First-principles data

1. Bi$_2$GeSe$_4$ (space group R3m), hole carriers: r2SCAN with spin–orbit coupling (remark: The undoped crystal's own electrons and holes change the coefficient by 10 μV/K or more up to 10¹⁹ per cm³ at 300 K, up to 10²⁰ at 600 K and up to 10²⁰ at 900 K, and the second set's often at heavier doping and lower temperature too. Those values, of which some even have their sign reversed, hang on the overlap, and on giving electrons and holes the same relaxation time. r2SCAN can close a real gap. HSE06 gives these bands a gap of 0.03 eV) Seebeck coefficient S at T = 300 K and doping concentration 1e+18 cm⁻³ 46 uV/K, Seebeck coefficient S at T = 300 K and doping concentration 1e+19 cm⁻³ 82 uV/K, Seebeck coefficient S at T = 300 K and doping concentration 1e+20 cm⁻³ 97 uV/K, Seebeck coefficient S at T = 300 K and doping concentration 1e+21 cm⁻³ 29 uV/K
2. Na3BaSr2Sb3 (space group Amm2), at 600 K: r2SCAN+rVV10 median mean free path Λ of thermal energy carriers 13 nm, median velocity of the phonons responsible for heat conduction 2.0 km s⁻¹, median τ of heat-carrying phonons 6.4 ps